First-principles data

Al2O3 (amorphous, 7.2 surface OH per nm²), surface O atom (bonded to 3 Al; accepting an H bond from O; 2.9 Å below the adsorbate-free surface's top heavy atom) beside intact adsorbed pyrrole, areal coverage of 0.90 per square nanometer
functional: r2SCAN+rVV10
remark: one small patch, and a learned potential made the glass; the surface is metastable, as it has a lower form; a bond of the surface opens
length of the shortest oxygen–aluminum bond: 1.78 angstrom
maximum O–Al bond length: 1.97 angstrom
H···acceptor distance of the hydrogen bond accepted from O: 1.54 angstrom